DFT results

We ran DFT-r2SCAN on iron platinum phosphide (FePtP6) (#13) and found that its volume per atom is 14.9 Å^3/atom.

We ran DFT-r2SCAN on Na2CuP (Cmcm) and found that its ρ is 3.01 g/cm^3, its ΔE vs. competing phases is -37 meV/atom and its cohesive energy is 2.83 eV per atom.

When NaLi2Cu3Zn2Al6S14 (#21) is calculated with DFT-HSE06, the formation energy per atom is -1.11 eV per atom.

When MgZnSi2As4 (#82) is calculated with DFT-HSE06, the calculated direct gap Eg^dir is 1.81 eV, the calculated fundamental gap including spin–orbit effects is 1.75 eV, the ρ is 4.10 g/cm^3 and the ΔE vs. competing phases is 12 meV/atom.

We ran DFT-r2SCAN on Mg5TeSe3S (#1) and found that its formation energy per atom is -1.41 eV per atom.

When Ba3In2N4 (C2/c) is calculated with DFT-r2SCAN, the ρ is 6.38 g/cm^3, the ΔE vs. competing phases is 224 meV/atom and the cohesive energy is 3.79 eV per atom.

When the (001) surface of Na2(NH3)2Te (C2/m) is calculated with band alignment in G0W0 (on r2SCAN's bands), the G₀W₀ ionization energy (IE) of the lowest-energy facet is 4.65 eV and the electron affinity from one-shot GW is 0.66 eV.

We ran DFT-r2SCAN on the (103) facet of strontium rhodium germanide (SrRhGe3) (#129) and found that its work function Φ is 3.67 eV.

When KCu3Ni3Ga(P2O7)4 (#3) is calculated with r2SCAN+U, the largest local moment is 1.73 μB, the Js is 0.02 T and the energy change from FM to the most stable non-FM ordering is -7 meV per magnetic atom.

We ran DFT-r2SCAN on MgAl3SnN5 (C2221) and found that its formation energy per atom is -1.12 eV per atom.

We ran DFT-r2SCAN on the (30-1) facet of Cu3AsSe2S2 (#5) and found that its work function Φ is 5.45 eV.

When the (110) facet of niobium gallium silicide (NbGaSi) (#43) is calculated with DFT-r2SCAN (remark: on (110), next to Nb), the r2SCAN activation energy for dissociation of adsorbed H2 is 0.25 eV, the energy of the H2 dissociation transition state with the r2SCAN functional is -0.20 eV and the E_ads(dissociated H2, adjacent fragments, r2SCAN) is -0.75 eV.

We ran the study of a defect (r2SCAN+rVV10, along one configuration coordinate) on a P dopant on a S site in cadmium zinc beryllium sulfide (CdZn2BeS4) (#121) and found that its room-temperature linewidth of the acceptor emission band is 0.35 eV and its HR factor of the defect is 9.9.

We ran DFT-r2SCAN on lithium rhodium oxide (LiRh2O4) (#14) and found that its formation energy per atom is -1.24 eV per atom.

When the (13-1) facet of Nb3Si5As (#5) is calculated with r2SCAN+rVV10, the E_surf is 2.01 J/m².

We ran RPBE on the (0001) facet of O1-nickel dioxide (#164) and found that its hydrogen adsorption energy calculated with the RPBE functional is -0.51 eV.